First-principles data

Compound; Space group; Functional; Result; experimental value
B₃Al₃As₂Sb₄; P3m1, no. 156; r2SCAN; "mass density 4.706 g/cm^3; mean distance to the closest neighbouring atom 2.350 Å; length of lattice vector a 3.911 Å; c 19.99 Å; mean distance between the boron site and the 4 closest atoms 2.322 Å"; -
K2SCl4I2; I4/mmm; r2SCAN; "mass density 3.043 g/cm^3; mean distance to the closest neighbouring atom 2.711 Å; length of lattice vector a 7.353 Å; c 10.21 Å; mean distance between the sulfur site and the 4 closest atoms 2.331 Å"; -
PtB; I41/amd; r2SCAN; "mass density 15.68 g/cm^3; mean distance to the closest neighbouring atom 2.016 Å; length of lattice vector a 3.435 Å; c 14.79 Å; mean distance between the platinum site and the 7 closest atoms 2.433 Å"; PtB (hexagonal, P63/mmc): density 17.25 g/cm³ (theoretical density)
PdO₂F; C222₁, no. 20; PBEsol; "mass density 5.717 g/cm^3; mean distance to the closest neighbouring atom 1.667 Å; length of lattice vector a 5.624 Å; b lattice parameter 6.445 Å; c 5.046 Å; mean distance between the palladium site and the 4 closest atoms 2.021 Å"; -
Cs₂HfClBr₅; I4mm, no. 107; HSE06; "mass density 4.316 g/cm^3; mean distance to the closest neighbouring atom 2.859 Å; length of lattice vector a 7.827 Å; c 11.04 Å; mean distance between the cesium site and the 12 closest atoms 3.916 Å"; -
AgMnAuAsTe₄; I4̄, no. 82; r2SCAN; "mass density 6.239 g/cm^3; mean distance to the closest neighbouring atom 2.712 Å; length of lattice vector a 6.358 Å; c 12.45 Å; mean distance between the gold site and the 4 closest atoms 2.720 Å"; -
Sn2Pb2SeTe3; P3m1; rev-vdW-DF2; "mass density 5.825 g/cm^3; mean distance to the closest neighbouring atom 2.931 Å; length of lattice vector a 4.171 Å; c 21.07 Å; mean distance between the lead site and the 3 closest atoms 2.914 Å"; -
Hf₃AgCu₂Zn₃; P6̄2m, no. 189; PBEsol; "mass density 11.14 g/cm^3; mean distance to the closest neighbouring atom 2.601 Å; length of lattice vector a 6.945 Å; c 3.449 Å; mean distance between the silver site and the 9 closest atoms 2.670 Å"; -